DFT results

Calculations on HfSe2Te2Ti (P3m1, trigonal) with r²SCAN+SOC yield a density of electronic states g(E) within roughly 0.2 eV on either side of the Fermi level of 0.286 states/eV per atom.
Calculations on AgCuO10Te4 (P-1, triclinic) with r²SCAN+D3(BJ) yield a softest optical mode frequency at q = 0 (negative if unstable) of 56.62 1/cm.
Calculations on I2K3N4Na (Cm, monoclinic) with optB88-vdW yield a density of electronic states g(E) within roughly 0.2 eV on either side of the Fermi level of 0.625 states/eV per atom.
With DFT-PBEsol, we obtain for Al2O6PbSn (Amm2, orthorhombic) a heat of formation of -2.10 eV per atom.